When the reaction O-H* + HfCl4 → O-HfCl3* + HCl at a full inhibitor layer of butanethiol (bound by BuSH + NH2* → C4H9S* + NH3; 3.8 per nm²), less one molecule per cell, on aminated monoclinic HfO2(001), with 3.8 bridging NH2 and 3.8 bridging OH per nm² (1.06 nm² cell, gas at 10 Pa) is calculated with transition-state theory on HSE06-D3(BJ)//r2SCAN+rVV10 (remark: not checked against measurements; no saddle was found; the products lie above the transition state; the slab has a lower form; with estimated vibrations), the log10 of the reactive uptake coefficient at 250 °C is 0.0.